Computed values

With transition-state theory on r2SCAN+rVV10, we obtain for bis(cyclopentadienyl)cobalt adsorbed on a full inhibitor layer of (dimethylamino)trimethylsilane (bound by SiMe3(NMe2) → SiC5H14N* + ½ H2; 1.9 per nm²) on bare Ru(0001) surface (10 Pa gas pressure, 1.57 nm² cell) (remark: not checked against measurements; with estimated vibrations) a log10 of the equilibrium fractional coverage by the intact molecule at 250 °C, ignoring reactions of -7.2.
Calculations on (cyclopentadienyl)tris(dimethylamido)hafnium adsorbed on a full inhibitor layer of butanoic acid (bound by nPrCOOH → C4H7O2* + ½ H2; 6.1 per nm²) on bare Cu(111) surface (10 Pa gas pressure, 1.48 nm² cell) with transition-state theory on rev-vdW-DF2//r2SCAN+rVV10 (remark: not checked against measurements; with estimated vibrations) yield a log10 of the equilibrium fractional coverage by the intact molecule at 250 °C, ignoring reactions of -11.5.
Calculations on Mo(C6H6)2 adsorbed on TiN(111), with a full layer of O in the places of the next N, and H on one O in three (0.93 nm² cell, gas at 10 Pa) with transition-state theory on optB88-vdW//r2SCAN+rVV10 (remark: not checked against measurements; a structure isn't fully relaxed) yield a log10 of the equilibrium fractional coverage by the intact molecule at 250 °C, ignoring reactions of -3.0.
Calculations on trimethylgallium adsorbed on a full inhibitor layer of (dimethylamino)trimethylsilane (bound by SiMe3(NMe2) + H* → SiC3H9* + C2H7N; 2.8 per nm²) on amorphous SiO2 surface bearing 4.1 OH groups per nm² (10 Pa gas pressure, 1.45 nm² cell) with transition-state theory on HSE06-D3(BJ)//r2SCAN+rVV10 (remark: not checked against measurements; one patch of a glass that a learned potential made; the slab has a lower form; with estimated vibrations) yield a log10 of the equilibrium fractional coverage by the intact molecule at 250 °C, ignoring reactions of -7.7.
Calculations on tetrakis(dimethylamido)hafnium adsorbed on a full inhibitor layer of (dimethylamino)trimethylsilane (bound by SiMe3(NMe2) + H* → SiC3H9* + C2H7N; 3.3 per nm²), less one molecule per cell, on Si0.5Ge0.5(100):OH,H with OH on Si and H on Ge in each dimer, alternating sides along the row (10 Pa gas pressure, 1.22 nm² cell) with transition-state theory on HSE06-D3(BJ)//r2SCAN+rVV10 (remark: not checked against measurements; one random arrangement of the alloy; with estimated vibrations) yield a log10 of the equilibrium fractional coverage by the intact molecule at 250 °C, ignoring reactions of -7.9.
Calculations on HfCl4 adsorbed on a full inhibitor layer of butanethiol (bound by BuSH + NH2* → C4H9S* + NH3; 3.8 per nm²), less one molecule per cell, on aminated m-HfO2(001) slab carrying bridge-bonded NH2 (3.8 nm⁻²) and bridge-bonded OH (3.8 nm⁻²) (10 Pa gas pressure, 1.06 nm² cell) with transition-state theory on r2SCAN+rVV10 (remark: not checked against measurements; the slab has a lower form; with estimated vibrations) yield a log10 of the equilibrium fractional coverage by the intact molecule at 250 °C, ignoring reactions of 0.0.
Calculations on bis(acetylacetonato)dioxomolybdenum adsorbed on hydroxylated monoclinic ZrO2 (-111) surface with a bridging OH density of 4.5 nm⁻² (10 Pa gas pressure, 1.33 nm² cell) with transition-state theory on r2SCAN+rVV10 (remark: not checked against measurements; includes a rearrangement of the surface) yield a log10 of the equilibrium fractional coverage by the intact molecule at 250 °C, ignoring reactions of 0.0.
Calculations on MoO2Cl2 adsorbed on a full inhibitor layer of pyridine (bound by pyridine → C5H4N* + H*; 2.0 per nm²) on amorphous MoO3 with 4.1 OH/nm² (model of the native oxide on Mo) (10 Pa gas pressure, 1.46 nm² cell) with transition-state theory on optB88-vdW//r2SCAN+rVV10 (remark: not checked against measurements; a structure isn't fully relaxed; its electronic state is in doubt; one patch of a glass that a learned potential made; with estimated vibrations) yield a log10 of the equilibrium fractional coverage by the intact molecule at 400 °C, ignoring reactions of -0.4.
Calculations on dichlorobis(cyclopentadienyl)hafnium adsorbed on bare cubic-phase TaN(100) with a distortion (10 Pa gas pressure, 1.54 nm² cell) with transition-state theory on optB88-vdW//r2SCAN+rVV10 (remark: not checked against measurements; a structure isn't fully relaxed; its electronic state is in doubt; the ideal slab's distortion is peculiar to this cell) yield a log10 of the equilibrium fractional coverage by the intact molecule at 250 °C, ignoring reactions of 0.0.
With transition-state theory on optB88-vdW//r2SCAN+rVV10, we obtain for MoF6 adsorbed on a full inhibitor layer of aniline (bound by aniline → C6H6N* + ½ H2; 2.6 per nm²) on bare Mo(110) (1.54 nm² cell, gas at 10 Pa) (remark: not checked against measurements; each molecule is taken to wait as the bound ion; the adsorbed precursor is ionized, so this holds only at about one per cell; with estimated vibrations) a log10 of the equilibrium fractional coverage by the intact molecule at 400 °C, ignoring reactions of 0.0.
With transition-state theory on r2SCAN+rVV10, we obtain for bis(cyclopentadienyl)ruthenium adsorbed on amorphous RuO2 film on Ru(0001) bearing 3.8 OH/nm² (model of the native oxide on Ru) (10 Pa gas pressure, 1.57 nm² cell) (remark: not checked against measurements; one patch of a glass that a learned potential made) a log10 of the equilibrium fractional coverage by the intact molecule at 250 °C, ignoring reactions of -2.9.
Calculations on (cyclopentadienyl)tris(dimethylamido)hafnium adsorbed on a full inhibitor layer of 1-octanethiol (bound by OctSH → C8H17S* + ½ H2; 6.1 per nm²), less one molecule per cell, on bare W(110) surface (10 Pa gas pressure, 1.48 nm² cell) with transition-state theory on rev-vdW-DF2//r2SCAN+rVV10 (remark: not checked against measurements; with estimated vibrations) yield a log10 of the equilibrium fractional coverage by the intact molecule at 250 °C, ignoring reactions of -10.9.
With transition-state theory on optB88-vdW//r2SCAN+rVV10, we obtain for H2O adsorbed on a full inhibitor layer of (dimethylamino)trimethylsilane (bound by SiMe3(NMe2) + H* → SiC3H9* + C2H7N; 2.8 per nm²) on OH-terminated wz-CoO(0001), 5.7 bridge-bonded OH per nm², a model for cobalt's native oxide (10 Pa gas pressure, 1.40 nm² cell) (remark: r2SCAN+rVV10 missed its lab check on layers' densities and losses; includes a rearrangement of the surface; this method nearly closes the oxide's gap) a log10 of the equilibrium fractional coverage by the intact molecule at 250 °C, ignoring reactions of -8.4.
With transition-state theory on rev-vdW-DF2//r2SCAN+rVV10, we obtain for HfCl4 adsorbed on a full inhibitor layer of aniline (bound by aniline + OH* → C6H6N* + H2O; 4.9 per nm²), less one molecule per cell, on (0001) facet of wurtzite-type ZnO bearing 5.6 bridging hydroxyl (OH) groups per square nanometer (10 Pa gas pressure, 1.44 nm² cell) (remark: not checked against measurements; the polar slab has an unscreened field; with estimated vibrations) a log10 of the equilibrium fractional coverage by the intact molecule at 250 °C, ignoring reactions of -8.9.
With transition-state theory on optB88-vdW//r2SCAN+rVV10, we obtain for bis(cyclopentadienyl)ruthenium adsorbed on bare Co(0001) surface (10 Pa gas pressure, 0.84 nm² cell) (remark: not checked against measurements; crowded by its periodic images; the adsorbed molecule has a nearly broken bond) a log10 of the equilibrium fractional coverage by the intact molecule at 250 °C, ignoring reactions of -0.2.
Calculations on tricarbonyl(trimethylenemethane)ruthenium adsorbed on a full inhibitor layer of aniline (bound by aniline + OH* → C6H6N* + H2O; 4.3 per nm²), less one molecule per cell, on amorphous InGaZnO4 surface bearing 6.9 OH groups per nm² (10 Pa gas pressure, 1.16 nm² cell) with transition-state theory on optB88-vdW//r2SCAN+rVV10 (remark: not checked against measurements; one patch of a glass that a learned potential made; the slab has a lower form; with estimated vibrations) yield a log10 of the equilibrium fractional coverage by the intact molecule at 250 °C, ignoring reactions of -5.8.